Be3WN4 in I-42m
functional: G₀W₀@r2SCAN (with r2SCAN's spin-orbit coupling added)
calculated lowest direct energy gap at the G0W0 level including spin–orbit interaction: 4.72 eV
calculated direct QP gap minus fundamental QP gap (G_0W_0, SOC included): 0.15 eV

BaVO3Br in Pnma
functional: G₀W₀@r2SCAN (with r2SCAN's spin-orbit coupling added)
calculated lowest direct energy gap at the G0W0 level including spin–orbit interaction: 4.85 eV
calculated direct QP gap minus fundamental QP gap (G_0W_0, SOC included): 0.00 eV

LiGeO2F in Pm
functional: G₀W₀@r2SCAN (with r2SCAN's spin-orbit coupling added)
calculated lowest direct energy gap at the G0W0 level including spin–orbit interaction: 5.24 eV
calculated direct QP gap minus fundamental QP gap (G_0W_0, SOC included): 0.00 eV

Ba2AuO3 in C2/m
functional: G₀W₀@r2SCAN (with r2SCAN's spin-orbit coupling added)
calculated lowest direct energy gap at the G0W0 level including spin–orbit interaction: 3.16 eV
calculated direct QP gap minus fundamental QP gap (G_0W_0, SOC included): 0.43 eV